[SevenNet-0 (machine-learned potential)] Mg2AgCd [Fm-3m]: stiffness matrix element C11 = 48.71 GPa, stiffness matrix element C12 = 49.74 GPa, stiffness matrix element C44 = 17.26 GPa
[r²SCAN] TiWC [P3m1], at 10 GPa (remark: without LO-TO splitting): maximum zone-center phonon frequency (no LO-TO splitting) = 710 1/cm
[GGA-PBE] B2 NiAl [Pm-3m], -2.4% uniaxial strain along [001]: lowest q = 0 optical phonon frequency ν_opt (minus sign if imaginary) = 290.7 1/cm
[PET-MAD-S 1.6 (machine-learned potential)] In2AuGaP4 [Pmm2], -2.4% biaxial strain in the (100) plane: mean atomic volume = 22.5 Å3/atom